{"formula": "appearance of Ta⁺ from gas-phase TaO under electron impact (co-products: O + 2 e⁻)", "xc": "B2GP-PLYP-D3(BJ)//ωB97X-D3(BJ)", "remark": "not checked against measurements; an atom's spin-orbit lowering may be too small", "thermochemical threshold energy at 0 K [eV]": 15.67}
{"formula": "gas-phase dissociative ionization e⁻ + HiPr-fmd → iPr-fmd + H⁺ + 2 e⁻", "case": "parent molecule: N,N'-diisopropylformamidine", "xc": "r2SCAN-D4//ωB97X-D3(BJ)", "thermochemical threshold energy at 0 K [eV]": 17.47}
{"formula": "dissociation of an isolated GaH(AsH3) molecule into Ga(AsH3) and H⁻ upon capture of a free electron", "xc": "B2GP-PLYP-D3(BJ)//ωB97X-D3(BJ)", "remark": "not checked against measurements", "thermochemical threshold energy at 0 K [eV]": 2.22}
{"formula": "gas-phase dissociative ionization e⁻ + HfF4(OMe2) → HfF4⁺ + Me2O + 2 e⁻", "xc": "r2SCAN-D4//ωB97X-D3(BJ)", "remark": "not checked against measurements", "thermochemical threshold energy at 0 K [eV]": 14.61}
{"formula": "gas-phase dissociative ionization e⁻ + MoOCl(NMe2) → MoOCl + NMe2⁺ + 2 e⁻", "xc": "ωB97M-V//ωB97X-D3(BJ)", "remark": "not checked against measurements; a ground state's spin is unsure; the ion is taken intact, though it has a lower isomer", "thermochemical threshold energy at 0 K [eV]": 12.13}
{"formula": "process e⁻ + SeBr(NH2) → SeBr + NH2⁻ (dissociative attachment, gas phase)", "xc": "r2SCAN-D4//ωB97X-D3(BJ)", "remark": "not checked against measurements", "thermochemical threshold energy at 0 K [eV]": 1.89}
{"formula": "gas-phase dissociative electron attachment e⁻ + FeCp(CO) → FeCp⁻ + CO", "xc": "B2GP-PLYP-D3(BJ)//ωB97X-D3(BJ)", "remark": "not checked against measurements; spin-contaminated", "thermochemical threshold energy at 0 K [eV]": 0.84}
{"formula": "gas-phase dissociative electron attachment e⁻ + Mo(iPrCp)H → MoH + iPrCp⁻", "xc": "PBE0-D3(BJ)//ωB97X-D3(BJ)", "remark": "not checked against measurements; a ground state's spin is unsure", "thermochemical threshold energy at 0 K [eV]": 1.29}
{"formula": "polar dissociation of an isolated SiH2(OH)2 molecule to SiH(OH)2⁺ and H⁻ by electron impact", "xc": "r2SCAN-D4//ωB97X-D3(BJ)", "remark": "not checked against measurements", "thermochemical threshold energy at 0 K [eV]": 10.11}
{"formula": "gas-phase dissociative electron attachment e⁻ + RuMe4 → RuMe3⁻ + CH3", "xc": "ωB97M-V//ωB97X-D3(BJ)", "remark": "not checked against measurements", "thermochemical threshold energy at 0 K [eV]": 1.68}
{"formula": "gas-phase dissociative ionization e⁻ + ZnH(NEt2) → Zn(NEt2)⁺ + H + 2 e⁻", "xc": "PBE0-D3(BJ)//ωB97X-D3(BJ)", "remark": "not checked against measurements", "thermochemical threshold energy at 0 K [eV]": 10.34}
{"formula": "the gas-phase ion-pair formation e⁻ + La(SH) → La⁺ + SH⁻ + e⁻", "xc": "PBE0-D3(BJ)//ωB97X-D3(BJ)", "remark": "not checked against measurements; an atom's spin-orbit lowering may be too small", "thermochemical threshold energy at 0 K [eV]": 7.12}
{"formula": "the gas-phase dissociative electron attachment e⁻ + CH2FCH=CH2 → allyl + F⁻", "case": "parent molecule: 3-fluoropropene, allyl: allyl radical", "xc": "B2GP-PLYP-D3(BJ)//ωB97X-D3(BJ)", "remark": "not checked against measurements", "thermochemical threshold energy at 0 K [eV]": 0.73}
{"formula": "the gas-phase dissociative ionization e⁻ + MoSCl2 → MoSCl + Cl⁺ + 2 e⁻", "xc": "PBE0-D3(BJ)//ωB97X-D3(BJ)", "remark": "not checked against measurements", "thermochemical threshold energy at 0 K [eV]": 17.08}
{"formula": "electron-attachment-induced fragmentation of vapor-phase TiCl4(OH2) into TiCl3(OH2)⁻ and neutral Cl", "xc": "PBE0-D3(BJ)//ωB97X-D3(BJ)", "remark": "not checked against measurements", "thermochemical threshold energy at 0 K [eV]": 1.51}
{"formula": "gas-phase ion-pair formation e⁻ + LaCl2(NMe2) → LaCl2⁺ + NMe2⁻ + e⁻", "xc": "r2SCAN-D4//ωB97X-D3(BJ)", "remark": "not checked against measurements", "thermochemical threshold energy at 0 K [eV]": 9.01}
{"formula": "dissociative electron ionisation of an isolated CoOI2 molecule giving neutral CoI2, O⁺ and 2 outgoing electrons", "xc": "r2SCAN-D4//ωB97X-D3(BJ)", "remark": "not checked against measurements; a ground state's spin is unsure; an electronic state is unsure", "thermochemical threshold energy at 0 K [eV]": 16.20}
{"formula": "electron-attachment-induced fragmentation of vapor-phase LaOF into LaO⁻ and neutral F", "xc": "CCSD(T)//ωB97X-D3(BJ)", "remark": "not checked against measurements", "thermochemical threshold energy at 0 K [eV]": 5.02}
{"formula": "the gas-phase ion-pair formation e⁻ + AsHMe → AsMe⁺ + H⁻ + e⁻", "xc": "B2GP-PLYP-D3(BJ)//ωB97X-D3(BJ)", "remark": "not checked against measurements", "thermochemical threshold energy at 0 K [eV]": 10.84}
{"formula": "gas-phase dissociative ionization e⁻ + Sn(OtBu) → Sn⁺ + OtBu + 2 e⁻", "xc": "B2GP-PLYP-D3(BJ)//ωB97X-D3(BJ)", "remark": "not checked against measurements", "thermochemical threshold energy at 0 K [eV]": 10.41}
{"formula": "gas-phase ion-pair formation e⁻ + Ru(iPrCp)2 → Ru(iPrCp)⁺ + iPrCp⁻ + e⁻", "xc": "ωB97M-V//ωB97X-D3(BJ)", "remark": "not checked against measurements", "thermochemical threshold energy at 0 K [eV]": 9.76}
{"formula": "dissociative electron ionisation of an isolated CHFI2 molecule into CFI2⁺, atomic hydrogen and 2 outgoing electrons", "xc": "B2GP-PLYP-D3(BJ)//ωB97X-D3(BJ)", "remark": "this method's mean absolute error is over its lab check's limit", "thermochemical threshold energy at 0 K [eV]": 11.52}
{"formula": "gas-phase dissociative electron attachment e⁻ + AuMe(PH3) → AuMe⁻ + PH3", "xc": "B2GP-PLYP-D3(BJ)//ωB97X-D3(BJ)", "remark": "not checked against measurements", "thermochemical threshold energy at 0 K [eV]": 0.96}
{"formula": "dissociative electron ionisation of an isolated SiH2FBr molecule giving neutral SiH2F, Br⁺ and 2 outgoing electrons", "xc": "CCSD(T)//ωB97X-D3(BJ)", "remark": "not checked against measurements", "thermochemical threshold energy at 0 K [eV]": 15.79}
{"formula": "gas-phase ion-pair formation e⁻ + TeHEt → TeH⁻ + C2H5⁺ + e⁻", "xc": "PBE0-D3(BJ)//ωB97X-D3(BJ)", "remark": "not checked against measurements", "thermochemical threshold energy at 0 K [eV]": 8.28}
{"formula": "gas-phase dissociative electron attachment e⁻ + GaMeCl2 → GaCl2 + CH3⁻", "xc": "PBE0-D3(BJ)//ωB97X-D3(BJ)", "remark": "not checked against measurements", "thermochemical threshold energy at 0 K [eV]": 3.19}
{"formula": "dissociation of an isolated GeH2Br molecule into GeH2 and Br⁻ upon capture of a free electron", "xc": "PBE0-D3(BJ)//ωB97X-D3(BJ)", "remark": "not checked against measurements", "thermochemical threshold energy at 0 K [eV]": -0.66}
{"formula": "the gas-phase dissociative electron attachment e⁻ + Ir(CO) → Ir⁻ + CO", "xc": "ωB97M-V//ωB97X-D3(BJ)", "remark": "not checked against measurements", "thermochemical threshold energy at 0 K [eV]": 1.09}
{"formula": "electron-attachment-induced fragmentation of vapor-phase IrOI2 into IrOI⁻ and neutral I", "xc": "ωB97M-V//ωB97X-D3(BJ)", "remark": "not checked against measurements; includes a large, rough spin-orbit shift; a ground state's spin is unsure", "thermochemical threshold energy at 0 K [eV]": -0.65}
{"formula": "the gas-phase dissociative ionization e⁻ + Et2O → CH3CH2OCH2CH2⁺ (rearranged) + H + 2 e⁻", "case": "parent molecule: diethyl ether", "xc": "B2GP-PLYP-D3(BJ)//ωB97X-D3(BJ)", "remark": "this method's mean absolute error is over its lab check's limit", "thermochemical threshold energy at 0 K [eV]": 10.00}
{"formula": "gas-phase dissociative ionization e⁻ + SiEt4 → SiEt3⁺ + C2H5 + 2 e⁻", "xc": "r2SCAN-D4//ωB97X-D3(BJ)", "remark": "not checked against measurements", "thermochemical threshold energy at 0 K [eV]": 9.47}
{"formula": "BH3⁺ + NH3 + 2e⁻ channel in electron ionization of gas-phase BH3(NH3)", "xc": "PBE0-D3(BJ)//ωB97X-D3(BJ)", "remark": "not checked against measurements", "thermochemical threshold energy at 0 K [eV]": 13.03}